First-principles data

At the r2SCAN level, ScZr5 (Cmmm) shows a n(Sc 3d) per atom summed over filled states of 1.7, an EF-referenced center of mass of the occupied Sc 3d partial DOS of -1.20 eV, a n(Zr 4d) per atom summed over filled states of 3.1 and an EF-referenced center of mass of the occupied Zr 4d partial DOS of -1.34 eV.